Task: estimate the r2SCAN+rVV10 shifted to the HSE06 gap result for Rb₂CdUSe₄ in P2/m, #10.
Answer: long-wavelength refractive index 2.24, electronic part of the relative permittivity (εel) 5.00, refractive index n (λ = 589 nm) 2.35, long-wavelength birefringence 0.173, refractive-index anisotropy at 589 nm 0.248 and energy at which direct absorption first reaches 1 per micrometre 2.91 eV